Simulation summary

Task: estimate the SCAN0 result for Sb4SeSTe4 (space group Pm) (remark: doubtful: it includes the strain energy of another functional's geometry).
Answer: Sb2SeTe2–Sb2STe2 mixing energy (P2/m endmembers as reference) -0.601 meV/atom